First-principles data

HSE06 ΔSCF on r2SCAN+rVV10 geometries run on HfO2 (amorphous, 6.7 surface F per nm²), surface Hf atom (bonded to 5 O and F, and to Cl of the adsorbate; 3.4 Å below the adsorbate-free surface's top heavy atom) beside intact adsorbed AlCl3, at a coverage of 0.84/nm² (remark: its lab check passed, but had no case like this; one small patch, and a learned potential made the glass; the surface is metastable, as it has a lower form; less sure for a transition metal in a compound) finished: XPS chemical shift of Hf 4f7/2 from the substrate component = 0.63 eV
r2SCAN ΔSCF on r2SCAN+rVV10 geometries run on α-cristobalite SiO2(101) slab with single (Q3) silanols at a coverage of 4.9 nm⁻², Hf atom (in C2H7Cl2HfN2; bonded to 2 N and 2 Cl, and to 2 O of the surface) of the adsorbed product of the step O-HfCl3* + Me2NNH2 → O-HfCl2(NHNMe2)* + HCl (earlier: HfCl4 binds at O-H and loses Cl as HCl), at a coverage of 0.61/nm² (remark: not checked against measurements; the product may have lower forms; less sure for a transition metal in a compound) finished: hafnium 4f7/2 core-electron binding energy shift (ΔCEBE) from Hf bonded to 4 Cl in gaseous HfCl4 = -1.93 eV, initial-state term of ΔE_B(Hf 4f7/2) relative to Hf attached to 4 Cl in HfCl4 gas = -1.24 eV, final-state contribution to the Hf 4f7/2 core-level shift relative to Hf bonded to 4 Cl in gas-phase HfCl4 = -0.69 eV
r2SCAN ΔSCF on r2SCAN+rVV10 geometries run on GaN(10-10) with coadsorbed NH2 and H, one on each first-layer Ga and N atom, respectively, Hf atom (in C6H18HfN3; bonded to 3 N, and to 2 N of the surface) of the adsorbed product of the step N-H* + Hf(NMe2)4 → N-Hf(NMe2)3* + HNMe2, at a coverage of 1.01/nm² (remark: not checked against measurements; the product may have lower forms; less sure for a transition metal in a compound) finished: Hf 4f7/2 binding energy shift relative to Hf bonded to 4 N in gas-phase Hf(NMe2)4 = -1.15 eV, ΔBE_initial(Hf 4f7/2) vs. Hf bonded to 4 N in gaseous Hf(NMe2)4 = -0.19 eV, final-state part of the Hf 4f7/2 CLS vs. Hf bonded to 4 N in gas-phase TDMAH = -0.96 eV